Calculated properties

| Formula | Case | Functional | Remark | Initial-state Ga 1s core-level binding energy shift relative to the Ga average in the defect-free film [eV] | Initial-state contribution to the Ga 1s binding energy shift, referenced to the same atom with no defect present [eV] |
|---|---|---|---|---|---|
| amorphous GaZnO_x (Ga/Zn = 5/1) | Ga atom (bonded to 5 O; 2.55 Å from the defect) at an O vacancy holding two H (charge +2; as one H on metal and a hydroxyl; the missing O was bonded to 3 Ga; nearest metals Ga at 1.8 Å, Ga at 1.8 Å, Ga at 2.5 Å, Ga at 3.3 Å and Ga at 3.4 Å) | DFT (r2SCAN) | not checked against measurements; a learned potential made the glass; without the cell's charged background, about 0.2 eV higher per unit of positive charge; with the core hole its sign may differ | 0.35 | 0.25 |